First-principles data

Within DFT (r2SCAN), Y2BeO4 [Pnma] is found to have a crystallographic density Dx of 4.58 g/cm3, a ΔE vs. competing phases of 29 meV/atom and a cohesion energy of 6.93 eV per atom.